Computed values

Calculations on a neutral missing tin atom (next to 3 S and 3 Te) in Sn2S2SeTe in P3m1 (24-atom cell) with LDA yield a density of states within about 0.4 eV of the Fermi energy of 0.270 states/eV per atom.
With GGA-PBE, we obtain for BaCaZnN2 in Cmcm (remark: doubtful: the cell and its end members may not have kept one structure) an excess enthalpy over a mechanical mixture of I4/mmm Ca2ZnN2 and I4/mmm Ba2ZnN2 of 83.58 meV per atom.
With LDA, we obtain for the (11-20) facet of rhombohedral Bi in R-3m (6.9 Å film) a surface energy per unit area of 0.58 J/m2. In experiments on Bi (phase not stated), the mean surface energy is 0.5 J/m² (513 K).
With HSEsol, we obtain for a cadmium atom occupying an indium lattice site in In2GaAlO6 in P-6m2 (1 in 6) a calculated largest E_g near the Fermi energy of 2.851 eV, a calculated occupied-unoccupied gap of 0.000 eV, a total spin moment per cell of 1 μB and a highest spin moment of any atom of 0.113 μB.